Calculated properties

*CH3C(CH2)NCCH → *CH3C(CH)NCCH + *H on the Co/Si-terminated CoSi(100) facet by harmonic transition-state theory on optB88-vdW//rev-vdW-DF2 (remark: the same calculation in rev-vdW-DF2 missed its lab check on barriers) => log10 of the forward rate constant in s⁻¹ (200 °C) 6.1, log10 of the forward rate constant in s⁻¹ (300 °C) 7.4, log10 of the forward rate constant in s⁻¹ (400 °C) 8.3, log10 of the backward rate constant in s⁻¹ (300 °C, per site at unit coverages) 8.0
Mo(110) surface reaction step Al(CH3)3F(s) + MoO2F(s) → Al(CH3)2F(s) + MoO2(CH3)F(s), with (s) denoting an adsorbed surface species by harmonic transition-state theory on rev-vdW-DF2 (remark: this method missed its lab check on barriers; close to its periodic image, so may depend on the cell's size; only an estimate, as no saddle converged) => log10 of the forward rate constant in s⁻¹ (200 °C, per site at unit coverages) 10.2, log10 of the forward rate constant in s⁻¹ (300 °C, per site at unit coverages) 10.4, log10 of the forward rate constant in s⁻¹ (400 °C, per site at unit coverages) 10.6
splitting of adsorbed RuF into ruthenium and fluorine adatoms on the (0001) face of ruthenium already covered with 23.6 boron atoms per square nanometer, cell cross-section 1.02 nm^2 by harmonic transition-state theory on r²SCAN+rVV10//rev-vdW-DF2 (remark: the same calculation in rev-vdW-DF2 missed its lab check on clean surfaces' barriers; the layer has a lower arrangement that the search missed; the search may have missed a lower arrangement of the layer; only an estimate, as no saddle converged) => log10 of the forward rate constant in s⁻¹ (200 °C) 12.2, log10 of the forward rate constant in s⁻¹ (300 °C) 12.3, log10 of the forward rate constant in s⁻¹ (400 °C) 12.3
elementary step cyclo[CH(O)CH2CH2CHCHCH2CH2CH]* → cyclo[CCH2CH2CH(O)CHCH2CH2CH]* + H* on the Rh(211) surface by harmonic transition-state theory on r²SCAN+rVV10//rev-vdW-DF2 (remark: the same calculation in rev-vdW-DF2 missed its lab check on barriers; the slab's lower magnetic state isn't used) => log10 of the forward rate constant in s⁻¹ (200 °C) 9.0, log10 of the forward rate constant in s⁻¹ (300 °C) 9.6, log10 of the forward rate constant in s⁻¹ (400 °C) 10.1, log10 of the backward rate constant in s⁻¹ (300 °C, per site at unit coverages) 6.8
the reaction ScCl* + H* → Sc* + HCl* on Al/Sc-terminated Al3Sc(111) by harmonic transition-state theory on optB88-vdW//rev-vdW-DF2 (remark: the same calculation in rev-vdW-DF2 missed its lab check on barriers; no saddle, and the path may rise further) => log10 of the forward rate constant in s⁻¹ (200 °C, per site at unit coverages) -17.4, log10 of the forward rate constant in s⁻¹ (300 °C, per site at unit coverages) -11.8, log10 of the forward rate constant in s⁻¹ (400 °C, per site at unit coverages) -7.9, log10 of the backward rate constant in s⁻¹ (300 °C, per site at unit coverages) 11.8
dissociation of adsorbed SiH2 into SiH* and H* on Si-terminated TaSi2(10-12) by harmonic transition-state theory on RPBE//rev-vdW-DF2 => log10 of the forward rate constant in s⁻¹ (200 °C) 13.0, log10 of the forward rate constant in s⁻¹ (300 °C) 13.1, log10 of the forward rate constant in s⁻¹ (400 °C) 13.1, log10 of the backward rate constant in s⁻¹ (300 °C, per site at unit coverages) 11.2
the reaction IrI2* → IrI* + I* on Al/Ir-terminated IrAl(110) by harmonic transition-state theory on optB88-vdW//rev-vdW-DF2 (remark: the same calculation in rev-vdW-DF2 missed its lab check on barriers) => log10 of the forward rate constant in s⁻¹ (200 °C) 6.2, log10 of the forward rate constant in s⁻¹ (300 °C) 7.4, log10 of the forward rate constant in s⁻¹ (400 °C) 8.2, log10 of the backward rate constant in s⁻¹ (300 °C, per site at unit coverages) 10.5
the reaction Cu(cyclo[CH2CH2CHCHCH2CHCHCH])* → Cu* + cyclo[CH2CH2CHCHCH2CHCHCH]* on Cu(111) by harmonic transition-state theory on rev-vdW-DF2 (remark: this method missed its lab check on barriers; DFT didn't follow the whole path) => log10 of the forward rate constant in s⁻¹ (200 °C) 4.9, log10 of the forward rate constant in s⁻¹ (300 °C) 6.1, log10 of the forward rate constant in s⁻¹ (400 °C) 6.9, log10 of the backward rate constant in s⁻¹ (300 °C, per site at unit coverages) 9.6
the reaction Ni(cyclo[CCHCHCHCH])(Cp)* → Ni(Cp)* + cyclo[CCHCHCHCH]* on Ni-terminated δ-Ni2Si(100) (axes b < a < c) by harmonic transition-state theory on rev-vdW-DF2 (remark: this method missed its lab check on barriers) => log10 of the forward rate constant in s⁻¹ (200 °C) 7.0, log10 of the forward rate constant in s⁻¹ (300 °C) 8.1, log10 of the forward rate constant in s⁻¹ (400 °C) 8.8, log10 of the backward rate constant in s⁻¹ (300 °C, per site at unit coverages) 12.9
surface reaction MoO(NH)(OH)(ads) + H(ads) → MoO(NH)(ads) + H2O(ads) on Mo/N-terminated β-Mo2N(001) by harmonic transition-state theory on rev-vdW-DF2 (remark: this method missed its lab check on barriers) => log10 of the forward rate constant in s⁻¹ (200 °C, per site at unit coverages) -0.3, log10 of the forward rate constant in s⁻¹ (300 °C, per site at unit coverages) 2.1, log10 of the forward rate constant in s⁻¹ (400 °C, per site at unit coverages) 3.8, log10 of the backward rate constant in s⁻¹ (300 °C, per site at unit coverages) 8.0
surface step cyclo[CH(SiH)CHCHCHCH]* → (Cp)* + SiH* on the Si-terminated C54-TiSi2(111) surface by harmonic transition-state theory on RPBE//rev-vdW-DF2 => log10 of the forward rate constant in s⁻¹ (200 °C) 5.5, log10 of the forward rate constant in s⁻¹ (300 °C) 6.7, log10 of the forward rate constant in s⁻¹ (400 °C) 7.6
cleavage of fluorine from surface-bound SiF3I, with SiF2I and F both staying adsorbed, on tetragonal MoSi2(112) terminated by silicon by harmonic transition-state theory on r²SCAN+rVV10//rev-vdW-DF2 (remark: the same calculation in rev-vdW-DF2 missed its lab check on barriers; only an estimate, as no saddle converged) => log10 of the forward rate constant in s⁻¹ (200 °C) 4.4, log10 of the forward rate constant in s⁻¹ (300 °C) 5.7, log10 of the forward rate constant in s⁻¹ (400 °C) 6.7, log10 of the backward rate constant in s⁻¹ (300 °C, per site at unit coverages) -4.4, log10 of the reaction probability per collision from the gas (300 °C) -7.3
reaction AlH(N(CH3)2)2* → Al(N(CH3)2)2* + H* on Al-terminated Al3Ti(110) by harmonic transition-state theory on rev-vdW-DF2 (remark: this method missed its lab check on barriers) => log10 of the forward rate constant in s⁻¹ (200 °C) 9.1, log10 of the forward rate constant in s⁻¹ (300 °C) 9.9, log10 of the forward rate constant in s⁻¹ (400 °C) 10.5, log10 of the backward rate constant in s⁻¹ (300 °C, per site at unit coverages) 10.3, log10 of the reaction probability per collision from the gas (300 °C) 0.0
reaction AlH3I(a) → AlH2I(a) + H(a) on Al-terminated γ-TiAl(110) by harmonic transition-state theory on rev-vdW-DF2 (remark: this method missed its lab check on barriers; a bond is so stretched that an adsorbate may be little more than its pieces) => log10 of the forward rate constant in s⁻¹ (200 °C) 12.3, log10 of the forward rate constant in s⁻¹ (300 °C) 12.4, log10 of the forward rate constant in s⁻¹ (400 °C) 12.5, log10 of the backward rate constant in s⁻¹ (300 °C, per site at unit coverages) 9.9
loss of one H atom from adsorbed CHCHCCHCH to the Ni(111) surface, leaving CHCHCCHC* and H* by harmonic transition-state theory on optB88-vdW//rev-vdW-DF2 (remark: the same calculation in rev-vdW-DF2 missed its lab check on barriers) => log10 of the forward rate constant in s⁻¹ (200 °C) 6.0, log10 of the forward rate constant in s⁻¹ (300 °C) 7.3, log10 of the forward rate constant in s⁻¹ (400 °C) 8.2, log10 of the backward rate constant in s⁻¹ (300 °C, per site at unit coverages) 8.0
the reaction Al(CH3)Cl* → AlCl* + CH3* on Al/Co-terminated CoAl(110) by harmonic transition-state theory on r²SCAN+rVV10//rev-vdW-DF2 (remark: the same calculation in rev-vdW-DF2 missed its lab check on barriers; the slab's lower magnetic state isn't used) => log10 of the forward rate constant in s⁻¹ (200 °C) 8.5, log10 of the forward rate constant in s⁻¹ (300 °C) 9.0, log10 of the forward rate constant in s⁻¹ (400 °C) 9.3, log10 of the backward rate constant in s⁻¹ (300 °C, per site at unit coverages) 6.5
the reaction CNH* → CN* + H* on W(110) by harmonic transition-state theory on optB88-vdW//rev-vdW-DF2 (remark: the same calculation in rev-vdW-DF2 missed its lab check on barriers) => log10 of the forward rate constant in s⁻¹ (200 °C) 4.2, log10 of the forward rate constant in s⁻¹ (300 °C) 5.8, log10 of the forward rate constant in s⁻¹ (400 °C) 6.9, log10 of the backward rate constant in s⁻¹ (300 °C, per site at unit coverages) -2.2
the reaction IrH(CO)3* + H* → Ir(CO)3* + H2* on Ir(111) by harmonic transition-state theory on RPBE//rev-vdW-DF2 (remark: a lower path, on which other bonds change too, may exist) => log10 of the forward rate constant in s⁻¹ (200 °C, per site at unit coverages) 4.2, log10 of the forward rate constant in s⁻¹ (300 °C, per site at unit coverages) 6.0, log10 of the forward rate constant in s⁻¹ (400 °C, per site at unit coverages) 7.3, log10 of the backward rate constant in s⁻¹ (300 °C, per site at unit coverages) 7.6
reaction AlH2(Cp)* → AlH(Cp)* + H* on Al-terminated θ-CuAl2(001) by harmonic transition-state theory on RPBE//rev-vdW-DF2 (remark: the saddle is mainly another motion than the bond's breaking) => log10 of the forward rate constant in s⁻¹ (200 °C) 6.3, log10 of the forward rate constant in s⁻¹ (300 °C) 7.6, log10 of the forward rate constant in s⁻¹ (400 °C) 8.4, log10 of the backward rate constant in s⁻¹ (300 °C, per site at unit coverages) 7.6, log10 of the reaction probability per collision from the gas (300 °C) -0.8
cyclo[C(CH2)CCHCHCH]* + O* → cyclo[C(CH)CCHCHCH]* + OH* on Pt(111) by harmonic transition-state theory on RPBE//rev-vdW-DF2 => log10 of the forward rate constant in s⁻¹ (200 °C, per site at unit coverages) -1.1, log10 of the forward rate constant in s⁻¹ (300 °C, per site at unit coverages) 1.5, log10 of the forward rate constant in s⁻¹ (400 °C, per site at unit coverages) 3.4, log10 of the backward rate constant in s⁻¹ (300 °C, per site at unit coverages) 1.4
dissociation of adsorbed HCO into CO* and H* on Si-terminated CoSi2(111) by harmonic transition-state theory on RPBE//rev-vdW-DF2 => log10 of the forward rate constant in s⁻¹ (200 °C) 5.3, log10 of the forward rate constant in s⁻¹ (300 °C) 6.8, log10 of the forward rate constant in s⁻¹ (400 °C) 7.9, log10 of the backward rate constant in s⁻¹ (300 °C, per site at unit coverages) -1.1
adsorbed Ta(CH3O)2 + adsorbed H → adsorbed Ta(CH3O) + adsorbed CH3OH on Al-terminated Al3Ta(110) by harmonic transition-state theory on rev-vdW-DF2 (remark: this method missed its lab check on barriers; the saddle is only one stage's, and another may be higher; DFT didn't follow the whole path) => log10 of the forward rate constant in s⁻¹ (200 °C, per site at unit coverages) -3.2, log10 of the forward rate constant in s⁻¹ (300 °C, per site at unit coverages) -0.2, log10 of the forward rate constant in s⁻¹ (400 °C, per site at unit coverages) 1.9, log10 of the backward rate constant in s⁻¹ (300 °C, per site at unit coverages) 9.5